ZnSnF6 in R-3, (10-10) surface, 6.0 Å film | HSE06 (remark: doubtful: it includes the strain energy of another functional's geometry) | E$_{surf}$: 0.53 J m⁻²
Rb2PdF3Cl in Amm2, (110) surface, 7.1 Å film | r2SCAN+SOC (remark: doubtful: it includes the strain energy of another functional's geometry) | E$_{surf}$: 0.24 J m⁻²
PtNiCu3 in Imm2, (010) surface, 5.3 Å film | EAM (force field) | E$_{surf}$: 1.98 J m⁻²
InAlTe3 in P21/c, (010) surface, 12.2 Å film | LDA (remark: doubtful: it includes the strain energy of another functional's geometry) | E$_{surf}$: 0.27 J m⁻²
orthorhombic ZnCd$_2$S$_2$Te(100) in #44, thickness t = 8.3 Å | HSE06 | E$_{surf}$: 0.27 J m⁻²
orthorhombic SnAu$_3$Mg$_2$Sr$_3$(010) in #38, thickness t = 6.7 Å | r2SCAN+SOC (remark: doubtful: it includes the strain energy of another functional's geometry) | E$_{surf}$: 0.83 J m⁻²
tetragonal IrMnSrP$_2$(100) in #119, thickness t = 7.9 Å | PBEsol | E$_{surf}$: 1.44 J m⁻²
hexagonal NiMn$_5$(10$\bar{1}$0) in #189, thickness t = 11.1 Å | MEAM (force field) | E$_{surf}$: 1.60 J m⁻²
Hf6GaSb2 in P-62m, (10-10) surface, 6.5 Å film | PBEsol | E$_{surf}$: 1.80 J m⁻²
trigonal Zr$_2$N$_2$S(11$\bar{2}$0) in #164, thickness t = 3.6 Å | HSE06 | E$_{surf}$: 1.53 J m⁻²
TiV2 in P63/mmc, (10-10) surface, 8.7 Å film | r2SCAN+D3(BJ) | E$_{surf}$: 2.62 J m⁻²
monoclinic FeCaO$_2$Cl(100) in #12, thickness t = 14.1 Å | PBEsol (remark: not the ground state) | E$_{surf}$: 0.53 J m⁻²
tetragonal CdAs$_2$(001) in #92, thickness t = 15.4 Å | PBEsol | E$_{surf}$: 0.34 J m⁻²
FePt3Ga in C2/c, (100) surface, 8.7 Å film | HSE06 (remark: doubtful: it includes the strain energy of another functional's geometry) | E$_{surf}$: 1.55 J m⁻²
monoclinic MgSbSe$_2$I(010) in #12, thickness t = 6.1 Å | PBEsol | E$_{surf}$: 0.55 J m⁻²
Ca2In2Bi3 in C2/m, (110) surface, 8.7 Å film | HSE06 (remark: doubtful: it includes the strain energy of another functional's geometry) | E$_{surf}$: 0.45 J m⁻²